PBEsol+DMFT run on BaRhGe3 (Fmm2) finished: largest paramagnetic-state d-shell local moment at long times = 0.019 Bohr magnetons, largest instantaneous d-shell magnetic moment = 1.140 Bohr magnetons, QP mass enhancement = 1.032
PBEsol+DMFT run on A15 Nb3Sn (Pm-3n) finished: largest paramagnetic-state d-shell local moment at long times = 0.180 Bohr magnetons, largest instantaneous d-shell magnetic moment = 1.746 Bohr magnetons, QP mass enhancement = 1.136
PBEsol+DMFT run on LaRhSn3 (I4mm) finished: largest paramagnetic-state d-shell local moment at long times = 0.052 Bohr magnetons, largest instantaneous d-shell magnetic moment = 1.124 Bohr magnetons, QP mass enhancement = 1.023
PBEsol+DMFT run on Ti2Se3 (R-3c), (0001) in-plane biaxial strain of +0.5% finished: largest paramagnetic-state d-shell local moment at long times = 0.295 Bohr magnetons, largest instantaneous d-shell magnetic moment = 1.555 Bohr magnetons, QP mass enhancement = 1.313
PBEsol+DMFT run on Mg3MnO4 (Pm-3m) finished: largest paramagnetic-state d-shell local moment at long times = 4.811 Bohr magnetons, largest instantaneous d-shell magnetic moment = 4.829 Bohr magnetons
PBEsol+DMFT run on CaPdNiP2 (F222) finished: largest paramagnetic-state d-shell local moment at long times = 0.080 Bohr magnetons, largest instantaneous d-shell magnetic moment = 0.971 Bohr magnetons, QP mass enhancement = 1.228
PBEsol+DMFT run on SrNi2P2 (I4/mmm) finished: largest paramagnetic-state d-shell local moment at long times = 0.058 Bohr magnetons, largest instantaneous d-shell magnetic moment = 1.000 Bohr magnetons, QP mass enhancement = 1.191
PBEsol+DMFT run on HfCo2Si2 (I4/mmm) finished: largest paramagnetic-state d-shell local moment at long times = 0.134 Bohr magnetons, largest instantaneous d-shell magnetic moment = 1.347 Bohr magnetons, QP mass enhancement = 1.234
PBEsol+DMFT run on 3R-NbSe2, under uniaxial strain of -1.5% in the [11-20] direction finished: largest paramagnetic-state d-shell local moment at long times = 0.265 Bohr magnetons, largest instantaneous d-shell magnetic moment = 1.713 Bohr magnetons, QP mass enhancement = 1.186
PBEsol+DMFT run on NiSbAs (P21/c) finished: largest paramagnetic-state d-shell local moment at long times = 0.054 Bohr magnetons, largest instantaneous d-shell magnetic moment = 1.003 Bohr magnetons, QP mass enhancement = 1.102
PBEsol+DMFT run on SrRh2Sn2 (I4/mmm) finished: largest paramagnetic-state d-shell local moment at long times = 0.051 Bohr magnetons, largest instantaneous d-shell magnetic moment = 1.139 Bohr magnetons, QP mass enhancement = 1.067
PBEsol+DMFT run on L10 NbIr finished: largest paramagnetic-state d-shell local moment at long times = 0.087 Bohr magnetons, largest instantaneous d-shell magnetic moment = 1.714 Bohr magnetons, QP mass enhancement = 1.072
PBEsol+DMFT run on TiAs (P-6m2), -3% (0001) biaxial strain, out-of-plane dimension fixed finished: largest paramagnetic-state d-shell local moment at long times = 0.302 Bohr magnetons, largest instantaneous d-shell magnetic moment = 1.629 Bohr magnetons, QP mass enhancement = 1.246
PBEsol+DMFT run on LaMnAs (P4/nmm) finished: largest paramagnetic-state d-shell local moment at long times = 2.815 Bohr magnetons, largest instantaneous d-shell magnetic moment = 3.183 Bohr magnetons
PBEsol+DMFT run on NiCu2In (P4/mmm) finished: largest paramagnetic-state d-shell local moment at long times = 0.077 Bohr magnetons, largest instantaneous d-shell magnetic moment = 0.951 Bohr magnetons, QP mass enhancement = 1.236
PBEsol+DMFT run on LaBiFe2O6 (R32) finished: largest paramagnetic-state d-shell local moment at long times = 4.654 Bohr magnetons, largest instantaneous d-shell magnetic moment = 4.685 Bohr magnetons
PBEsol+DMFT run on LaPd4Zn (Cmmm) finished: largest paramagnetic-state d-shell local moment at long times = 0.004 Bohr magnetons, largest instantaneous d-shell magnetic moment = 0.609 Bohr magnetons, QP mass enhancement = 1.006
PBEsol+DMFT run on RhPtCu4 (P4/mmm) finished: largest paramagnetic-state d-shell local moment at long times = 0.215 Bohr magnetons, largest instantaneous d-shell magnetic moment = 1.180 Bohr magnetons, QP mass enhancement = 1.178
PBEsol+DMFT run on PdNiIn2 (Fm-3m) finished: largest paramagnetic-state d-shell local moment at long times = 0.054 Bohr magnetons, largest instantaneous d-shell magnetic moment = 0.930 Bohr magnetons, QP mass enhancement = 1.178
PBEsol+DMFT run on B2 RuAl (Pm-3m) finished: largest paramagnetic-state d-shell local moment at long times = 0.140 Bohr magnetons, largest instantaneous d-shell magnetic moment = 1.408 Bohr magnetons, QP mass enhancement = 1.198
PBEsol+DMFT run on TaNbAl (I4mm) finished: largest paramagnetic-state d-shell local moment at long times = 0.151 Bohr magnetons, largest instantaneous d-shell magnetic moment = 1.739 Bohr magnetons, QP mass enhancement = 1.059
PBEsol+DMFT run on Rh4NiAu (P4/mmm) finished: largest paramagnetic-state d-shell local moment at long times = 0.235 Bohr magnetons, largest instantaneous d-shell magnetic moment = 1.312 Bohr magnetons, QP mass enhancement = 1.367
PBEsol+DMFT run on SrCo2Al9 (P6/mmm) finished: largest paramagnetic-state d-shell local moment at long times = 0.037 Bohr magnetons, largest instantaneous d-shell magnetic moment = 1.285 Bohr magnetons, QP mass enhancement = 1.062
PBEsol+DMFT run on ZrWCoSi2 (I-4m2), +3% (110) biaxial strain, out-of-plane dimension fixed finished: largest paramagnetic-state d-shell local moment at long times = 0.725 Bohr magnetons, largest instantaneous d-shell magnetic moment = 1.561 Bohr magnetons, QP mass enhancement = 1.618
PBEsol+DMFT run on VRu2Si (Fm-3m), at 2.5 GPa (remark: not the ground state) finished: largest paramagnetic-state d-shell local moment at long times = 0.719 Bohr magnetons, largest instantaneous d-shell magnetic moment = 1.914 Bohr magnetons, QP mass enhancement = 1.712
PBEsol+DMFT run on 1T-VSe2 (P-3m1) finished: largest paramagnetic-state d-shell local moment at long times = 0.627 Bohr magnetons, largest instantaneous d-shell magnetic moment = 1.929 Bohr magnetons, QP mass enhancement = 1.617
PBEsol+DMFT run on CrSnO2 (P6_3/mmc), +1.5% (11-20) biaxial strain, out-of-plane dimension fixed finished: largest paramagnetic-state d-shell local moment at long times = 2.949 Bohr magnetons, largest instantaneous d-shell magnetic moment = 3.085 Bohr magnetons
PBEsol+DMFT run on MgZr2Rh (P4mm), at 6 GPa finished: largest paramagnetic-state d-shell local moment at long times = 0.026 Bohr magnetons, largest instantaneous d-shell magnetic moment = 1.125 Bohr magnetons, QP mass enhancement = 1.015
PBEsol+DMFT run on TiNiCo4 (F-43m) finished: largest paramagnetic-state d-shell local moment at long times = 0.561 Bohr magnetons, largest instantaneous d-shell magnetic moment = 1.619 Bohr magnetons, QP mass enhancement = 2.003
PBEsol+DMFT run on ScPdF6 (P-1) finished: largest paramagnetic-state d-shell local moment at long times = 0.891 Bohr magnetons, largest instantaneous d-shell magnetic moment = 1.149 Bohr magnetons
PBEsol+DMFT run on ReFe2In (Fm-3m) finished: largest paramagnetic-state d-shell local moment at long times = 1.250 Bohr magnetons, largest instantaneous d-shell magnetic moment = 2.057 Bohr magnetons, QP mass enhancement = 3.251
PBEsol+DMFT run on Mn2CrSn (F-43m) finished: largest paramagnetic-state d-shell local moment at long times = 3.951 Bohr magnetons, largest instantaneous d-shell magnetic moment = 4.102 Bohr magnetons